Simulation summary

[r2SCAN+rVV10] (0001) facet of LaF3, ligand transfer F* + B(OCH3)3 → OCH3* + BF(OCH3)2, which hands OCH3 to a top La atom (originally bonded to 9 F), in-plane supercell area: 1.33 nm2 (remark: the saddle covers only a later part of the step): interatomic O-La distance in the activated complex (bond made by the reaction) = 2.59 Å, interatomic B-F distance in the activated complex (bond made by the reaction) = 1.35 Å, B-O separation at the saddle point (bond broken in the reaction) = 2.45 Å, F-La distance at the transition state, a bond that the reaction breaks, shorter of two = 2.87 Å, F-La distance at the transition state, a bond that the reaction breaks, longer of two = 3.65 Å, lower bound on the imaginary-mode wavenumber of the transition state = 52 cm⁻¹